DFT results

- NbTaN (space group P2₁/m, no. 11): PET-OMAD-S (machine-learned potential) volume 13.2 Å³ per atom
- Pb3SnS4 (space group P21/m), (010) surface, 4.1 Å film: HSEsol electron affinity 3.06 eV
- Mn₆V₅Si (010) (space group Cmmm, no. 65), 6.0 Å film: DFT (PBEsol) (remark: doubtful) net moment 0.32 μB per atom
- FeAs, (001) film, about 9 Å thick: HSE06 hybrid DFT (remark: not the ground state) net moment 1.15 μB per atom
- ordered InP₀.₇₅As₀.₂₅ (11-20) (space group R3m, no. 160), 4.2 Å film: HSE06 hybrid DFT calculated band gap 2.40 eV
- NpIrSn (space group P-62m), (10-10) surface, 6.3 Å film: DFT (PBEsol) net moment 1.22 μB per atom
- CuCsS (space group Cmcm, no. 63), neutral S-on-Cu antisite defect (SCu), 36-atom cell: r2SCAN+D4 (remark: doubtful) net spin moment of the cell 0.267 μB, largest spin moment on one atom 0.024 μB
- SnGa₂ZnSr (100) (space group Imm2, no. 44), 4.5 Å film: r2SCAN meta-GGA (remark: doubtful) density of states within about 0.2 eV of the Fermi level 0.482 states/eV per atom
- NiPt₂Ti₃Ge₃ (11-20) (space group P3m1, no. 156), 8.2 Å film: DFT-LDA electron affinity 4.10 eV
- Ta3Nb4N7 (space group I4/mmm), B substituting for N (site 4 of 4), 7.14% B: r2SCAN+SOC density of states within about 0.4 eV of the Fermi level 0.385 states/eV per atom
- Cu₃Pt (space group Pm-3m, no. 221), Ta on the Cu site (TaCu), 1 in 24: r2SCAN+D3(BJ)+SOC density of states within about 0.4 eV of the Fermi level 0.312 states/eV per atom
- RuWGe₂ (110) (space group Fm-3m, no. 225), 8.6 Å film: HSEsol+SOC calculated band gap 0.00 eV
- Sr3YZn4 (space group P4/mmm), (110) surface, 10.6 Å film: r2SCAN meta-GGA mean distance to the nearest neighbour 3.074 Å, distance between the film's outermost nuclei 8.696 Å, shortest distance between two atoms 2.855 Å
- ZnCuBa₂ (space group P6₃/mmc, no. 194), Fe on the Cu site (FeCu), 1 in 8: SevenNet-l3i5 (machine-learned potential) substitution energy 1.50 eV
- SnGe₆S₃Te₄ (space group Cm, no. 8), I on the S site (IS) (next to 3 Ge), 1 in 6: SevenNet-l3i5 (machine-learned potential) substitution energy 0.36 eV
- AlCu₂PtSc₄ (space group R-3m, no. 166): DFT (PBEsol) density of states within about 0.4 eV of the Fermi level 0.673 states/eV per atom
- Ni₂V₄P₃, (010) slab, about 10 Å thick ({10-10} on the underlying hexagonal axes): r2SCAN meta-GGA work function 4.11 eV
- AlPd₂Nb (space group P4/mmm, no. 123), neutral Nb-on-Al antisite defect (NbAl), 32-atom cell: r2SCAN+SOC density of states within about 0.4 eV of the Fermi level 0.659 states/eV per atom
- GaIn₅As₂Sb₄ (space group Pm, no. 6), neutral Sb interstitial (Sbᵢ), 24-atom cell: HSE06 hybrid DFT density of states within about 0.4 eV of the Fermi level 0.369 states/eV per atom
- GaNa₃I₄ (space group I4/mmm, no. 139), neutral Na-on-Ga antisite defect (NaGa), 32-atom cell, from the pure elements: r2SCAN meta-GGA defect formation energy -2.38 eV
- Pd₂Ca₆Ge (space group P31m, no. 157), neutral Pd monovacancy (VPd), 27-atom cell: DFT (PBEsol) mean outward shift of the defect site's first shell of neighbours 0.093 Å, largest shift of a host atom 0.464 Å
- CaC₄O₄ (space group I4₁/amd, no. 141), neutral C monovacancy (VC) (3-fold site), 36-atom cell, from the pure elements: DFT (PBEsol) defect formation energy 1.36 eV
- PdIrTi₆ (space group Pm-3, no. 200), neutral Pd monovacancy (VPd), 32-atom cell: rev-vdW-DF2 density of states within about 0.4 eV of the Fermi level 1.451 states/eV per atom
- Rh₂Ta (101) (space group I4₁/amd, no. 141), 7.6 Å film: r2SCAN meta-GGA density of states within about 0.2 eV of the Fermi level 0.693 states/eV per atom